DFT results

HISS predicts that a neutral P-on-Ag antisite in a sheet of Ag2CdP2S6 (33-site supercell) (remark: doubtful) has an electron affinity (EA) of 3.72 eV.
hybrid DFT (HSE06) gives As substituting for O (site 1 of 5) in Ba2TiSnO6 (Pmm2) (1 in 24) a ΔE_sub of 8.06 eV.
r²SCAN+SOC predicts that a neutral Rh vacancy (site 3 of 3) in Rh5Pt2 (I4/mmm) (35-atom cell, Rh-rich) (remark: doubtful: it includes the strain energy of another functional's geometry) has a formation energy E_f of 1.86 eV.
r²SCAN+rVV10 gives FePtPd2Ni12 (Pmm2) a density of electronic states g(E) within roughly 0.4 eV on either side of the Fermi level of 1.156 states/eV per atom, a spin polarisation of the electronic states near the Fermi level of -74.76 % and a largest local spin magnetic moment μ_spin of 3.234 μ_B.